Computed values

Q: What does r2SCAN+rVV10 give for dicobalt hexacarbonyl tert-butylacetylene adsorbed on bare RuAl(110) (1.00 intact molecules per nm²) (remark: at best metastable, as a reacted form is lower in r2SCAN+rVV10)?
A: The shortest bond from adsorbate Co to surface Ru is 2.63 Å, the shortest bond from adsorbate Co to surface Al is 2.57 Å, the shortest bond from adsorbate C to surface Ru is 1.97 Å, the shortest bond from adsorbate C to surface Al is 2.22 Å, the shortest bond from adsorbate O to surface Ru is 2.18 Å and the largest change in Co-C bond length on adsorption is 0.286 Å.

Q: What does r2SCAN+rVV10 give for SiH(NMe2)3 adsorbed on bare anatase TiO2(101) (0.86 intact molecules per nm²) (remark: at best metastable, as a reacted form is lower in r2SCAN+rVV10)?
A: The shortest bond from adsorbate N to surface Ti is 2.39 Å, the largest change in Si-N bond length on adsorption is 0.095 Å, the largest change in C-N bond length on adsorption is 0.045 Å and the largest change in C-H bond length on adsorption is -0.012 Å.

Task: estimate the DFT-HSE06 result for the vacancy-C pair (V$_{O}$–C$_{O}$) in bixbyite In$_{2}$O$_{3}$ (Ia-3, cubic) (charge +1, spin 1/2, about C1 symmetry, nucleus: O with 4 In at 2.15 to 2.30 Å, 2.95 Å from the atom with the most spin) (remark: this charge is never the stable one).
Answer: isotropic ¹⁷O hyperfine coupling a -25.5 MHz, axial ¹⁷O hyperfine coupling b (A∥ = a + 2b) -8.50 MHz, quadrupole coupling eQVzz/h of ¹⁷O 3.10 MHz, field-gradient asymmetry η 0.34, net spin on the atom (in its Voronoi cell) 0.047 electrons and net s spin on the atom (in its PAW sphere) 0.003 electrons

Q: What does DD-r2SCAN give for a substitutional Co atom in diamond cubic Si (net spin moment: 1 μB for charge 0, 2 μB for charge -1) (remark: may be a broken-symmetry spin state)?
A: The mass-weighted displacement ΔQ between the charge states (0/-1) is 1.64 amu^½ Å and the largest displacement of an atom between the charge states (0/-1) is 0.10 Å.

Task: estimate the PBE0-D3(BJ) result for gaseous SrF2.
Answer: dipole moment 5.97 D, HOMO energy -8.50 eV, calculated HOMO-LUMO gap 6.86 eV, zero-point energy 6.3 kJ/mol, standard entropy at 298 K 286 J/(mol K) and harmonic wavenumber of the strongest infrared band 479 cm-1

Q: What does DFT-HSE06 give for polar o-Hf$_{0.5}$Zr$_{0.5}$O$_{2}$ with 6.25% of the cations replaced by Yb and 1.56% of the O sites left vacant as compensation (unstressed, disorder represented by a single Hf$_{15}$Zr$_{15}$Yb$_{2}$O$_{63}$ quasirandom cell)?
A: The mean static permittivity (at fixed strain) is 22.5, the static permittivity along the long axis a (at fixed strain) is 19.5, the static permittivity along b (at fixed strain) is 23.8 and the static permittivity along the polar axis c (at fixed strain) is 24.2.

Task: estimate the PBEsol + defect scattering theory result for an Al dopant on a Ti site in TiSi$_{2}$ (Cmcm, orthorhombic) (remark: not checked against measurements).
Answer: residual resistivity in the dilute limit (averaged over directions) 44.1 μΩ cm per at.%

Q: What does DFT-HSE06 give for a Nb dopant on an Al site in sapphire (Al$_{2}$O$_{3}$) (-1 charge state with 3 unpaired e⁻)?
A: The on-site force constant of Nb (softest direction) is 25.8 eV/Å², the on-site force constant of Nb (intermediate direction) is 31.4 eV/Å² and the on-site force constant of Nb (stiffest direction) is 31.4 eV/Å².

Q: What does r2SCAN-D4//ωB97X-D3(BJ) give for the reactant complex of the gas-phase abstraction In(CH3)3 + Cl → In(CH2)(CH3)2 + HCl (doublet) (remark: not checked against measurements)?
A: The enthalpy at 298 K relative to the separated reactants is -206.6 kJ/mol.

Task: estimate the rev-vdW-DF2 result for Mo overlayer of adatoms on Si-terminated Mo$_{3}$Si(110) (in-plane cell area 1.35 nm²) (remark: not checked against measurements; at best metastable in rev-vdW-DF2).
Answer: mean formation energy per adsorbate (18.5 per nm², against Mo(s)) 0.46 eV

Q: What does DFT-r2SCAN give for Mn segregated at the Σ7 (321)[-111] symmetric tilt grain boundary in fcc Rh (solute at the most compressed Rh site of the GB, 1 atom per 0.81 nm²) (remark: this method missed its lab check)?
A: The segregation energy from a substitutional site in bulk Rh (negative if bound) is 0.01 eV.

Task: estimate the DFT-r2SCAN result for SrMg2Pd (Cmcm) (r2SCAN structure, axes a < c < b).
Answer: ballistic conductance per area (across the (111) plane) 0.501 ×10¹⁵ S/m²

Task: estimate the RPBE result for Mg(0001) single-crystal surface.
Answer: work function 3.73 eV

Q: What does r2SCAN+rVV10 give for the reaction Si-O + H2S → Si-SH + H-O of one molecule with one Si-O bond in a-SiO$_{2}$ (for one 1.61 Å bond taken as typical, leaving O linking 2 Si at 158°, attacked Si 4-fold coordinated by O, before uptake of the gas molecule) (remark: a learned potential made the glass)?
A: The Bader charge of the attacked Si is 3.27 e and the Bader charge of the leaving O is -1.64 e.

Task: estimate the DFT-r2SCAN result for interstitial Cu at the core of the 90° Shockley partial dislocation with Ga core atoms in GaAs (F-43m, cubic) (Burgers vector 1/6⟨112⟩, line along ⟨110⟩, glide plane (111), core structure: glide set, with the double-period reconstruction, one defect per 16.0 Å of line).
Answer: distance from Cu to its nearest atom (at the core, charge +1) 2.36 Å, Löwdin charge of Cu (at the core, charge +1) 0.81 e, distance of its best site from the core's centre (charge +1) 1.2 Å and excess Voronoi volume of its best site in the clean core (charge +1) 0.2 %

Q: What does DFT-r2SCAN give for Cl_Ni at the (101) twin boundary of MnP-type NiSi (substitutional solute on the Ni sublattice at the boundary plane, 1.01 nm²/solute) (remark: not checked against measurements; the solute relaxes over 1 Å off that site)?
A: The segregation energy from a substitutional site in bulk NiSi (negative if bound) is -2.81 eV.

Task: estimate the HSE06 + Boltzmann transport with a constant mean free path result for NbBe12 (I4/mmm) (r2SCAN structure) (remark: the same calculation in r2SCAN missed its lab check).
Answer: apparent carrier density from the size of the mean Hall coefficient at 295 K 1.08 ×10²² cm⁻³ and Hall mobility at 295 K per nm of mean free path 3.54 cm²/(V s)

Q: What does transition-state theory on rev-vdW-DF2//r2SCAN+rVV10 give for the reaction RuO4 → RuO4* (in which the surface's Si-N bond parts) at a full inhibitor layer of butylamine (bound by BuNH2 → C4H11N*; 1.7 per nm²), less one molecule per cell, on amorphous Si$_{3}$N$_{4}$ with surface densities of 4.3 NH$_{2}$ and 4.3 NH per nm² (surface cell area 1.16 nm², p = 10 Pa) (remark: not checked against measurements; a lower path may exist; from a constrained structure, not a true saddle; its edge-sharing tetrahedra may be unusually reactive; one patch of a glass that a learned potential made; other bonds change too; the adsorbed precursor is ionized, so this holds only at about one per cell; the slab has a lower form; with estimated vibrations)?
A: The log10 of the net rate per site in s⁻¹, ignoring competing reactions (150 °C) is -20.2, the log10 of the net rate per site in s⁻¹, ignoring competing reactions (250 °C) is -16.2 and the log10 of the net rate per site in s⁻¹, ignoring competing reactions (350 °C) is -13.4.

Q: What does DFT-r2SCAN give for gallium-doped zinc blende Al$_{0.67}$Sc$_{0.33}$N, 25 at.% on the cation sublattice (unstressed, disorder represented by a single Al$_{20}$Sc$_{16}$Ga$_{12}$N$_{48}$ quasirandom cell)?
A: The lattice constant a is 4.569 Å.

Task: estimate the LAK ΔSCF on r2SCAN geometries result for a Zn atom (neighbours O at 1.88, 1.94, 2.01 and 2.03 Å; nearest metal In at 2.92 Å; 2.66 Å from the defect) at interstitial H (charge +1; as a hydroxyl; nearest metals Ga at 2.3 Å, Ga at 2.4 Å, Ga at 2.6 Å, Zn at 2.7 Å and In at 2.7 Å) in amorphous In-Ga-Zn oxide (In:Ga:Zn = 2:2:1) (remark: not checked against measurements; a learned potential made the glass; without the cell's charged background, about 0.2 eV higher per unit of positive charge).
Answer: core-level Zn 2p binding-energy shift (relative to its element's mean in the defect-free film) -0.30 eV

Q: What does RPBE//rev-vdW-DF2 give for the reaction Co(EtCp)2* → Co(cyclo[C(CHCH3)CHCHCHCH])(EtCp)* + H* on Al/Co-terminated CoAl(110) (remark: this method puts whole depositions too far uphill)?
A: The reaction energy (each species adsorbed separately) is 0.36 eV.

Q: What does ωB97X-D3(BJ) give for gaseous GaClBr2⁻ (doublet, anion of: dibromochlorogallium)?
A: The Hirshfeld charge on the Ga atom is 0.12 e, the Hirshfeld charge on the Cl atom is -0.37 e, the Hirshfeld charge on each Br atom is -0.37 e, the Hirshfeld spin population on the Ga atom is 0.65, the Hirshfeld spin population on the Cl atom is 0.10 and the Hirshfeld spin population on each Br atom is 0.12.

Q: What does PBEsol on r2SCAN geometries give for an Al atom occupying an Ti site in amorphous Ti$_{47}$N$_{33}$O$_{20}$ (site-averaged) (remark: not checked against measurements; a learned potential made the glass)?
A: The substitution energy (against bulk Al and bulk Ti) is 1.86 eV.

Q: What does TASK give for hydrogen interstitial near the heterointerface of an amorphous SiO$_{2}$ film on amorphous InGaZnO$_{4}$ (4.1 Å inside a-SiO$_{2}$ from interface 2, coordinated by 1 O (q = +1) or 1 Si (q = -1)) (remark: one site in one model; one charge is only metastable; the same calculation in HSE06 missed its lab check)?
A: The transition level above valence band of amorphous InGaZnO4 (+1/0) is 3.58 eV.

Task: estimate the TASK result for a stack of Al-doped HfO2/SiO2 on Si(001) (interface 4, the lower (001) face of Si against SiO2) (remark: one small model of the interface; the same calculation in HSE06 missed its lab check).
Answer: valence band offset (VBM of Si less that of amorphous SiO2) 3.60 eV and conduction band offset (CBM of amorphous SiO2 less that of Si) 3.89 eV

Q: What does ωB97M-V//r2SCAN+rVV10 give for B$_{2}$H$_{6}$ adsorbate on a clean InP(110) substrate (0.68 intact molecules per nm²) (remark: the same calculation in r2SCAN+rVV10 missed its lab check)?
A: The adsorption energy (negative if bound) is -0.41 eV.

Q: What does r2SCAN+rVV10 give for wurtzite Al0.75Sc0.25N with Mg on 6.25% of the cation sites and compensating vacancies on 2.08% of the N sites (stress-free, one quasi-random Al33Sc12Mg3N47 cell)?
A: The mean Bader charge of Al is 2.49 e, the mean Bader charge of Sc is 1.88 e, the mean Bader charge of Mg is 1.68 e and the mean Bader charge of N is -2.34 e.

Task: estimate the RPBE on rescaled r2SCAN geometries result for a free-standing 0.6 nm diameter [100] nanowire of TaP (I41md) (6 atoms per repeat, as Ta3P3, 300 K, current along the wire) (remark: not checked against measurements).
Answer: ballistic conductance 5.00 G₀, ballistic conductance per cross-sectional area 1.34 ×10¹⁵ S/m², ratio to the bulk's ballistic conductance per area 26.6 and ratio to the bulk's conductivity (at the same constant relaxation time) 28.1

Task: estimate the DFT-r2SCAN result for the rock-salt TiN(001) / bcc W(110) junction (from bottom to top, interface supercell of 12:15 surface cells, strain no more than 1.7%, close-packed rows 8° off those of the crystal before) (remark: this method missed its lab check; an idealized interface).
Answer: work of adhesion (between the lower TiN and the upper W) 2.36 J/m²

Task: estimate the ωB97X-D3(BJ) result for gaseous IrH(PF3)⁻ (doublet, anion of: hydrido(trifluorophosphine)iridium).
Answer: Hirshfeld charge on the Ir atom -0.42 e, Hirshfeld charge on the H atom -0.23 e, Hirshfeld charge on the trifluorophosphine ligand -0.35 e, Hirshfeld spin population on the Ir atom 1.03, Hirshfeld spin population on the H atom 0.00 and Hirshfeld spin population on the trifluorophosphine ligand -0.04

Q: What does HSE06 on r2SCAN geometries give for a Zn atom (bonded to 4 O; 3.85 Å from the defect) at interstitial H (charge +1; as a hydroxyl; nearest metals Zn at 2.5 Å, Zn at 2.5 Å, Zn at 2.6 Å, Zn at 2.7 Å and Ga at 3.2 Å) in amorphous multicomponent oxide with In, Ga and Zn cations in a mole ratio of 1:1:4 (remark: such values missed their lab check; a learned potential made the glass)?
A: The quadrupole coupling C_Q of ⁶⁷Zn is 20.0 MHz.

Task: estimate the DFT-r2SCAN result for an O atom (bonded to 1 Ga and 2 Zn; 2.00 Å from the defect) at interstitial H (charge +1; as a hydroxyl; nearest metals Zn at 2.4 Å, In at 2.6 Å, In at 2.7 Å, Zn at 2.9 Å and Zn at 3.0 Å) in a-InGaZnO$_{4}$ obtained at a quenching rate of 3 K ps⁻¹ (remark: such values missed their lab check; a learned potential made the glass).
Answer: quadrupole coupling C_Q of ¹⁷O 4.44 MHz and field-gradient asymmetry η 0.38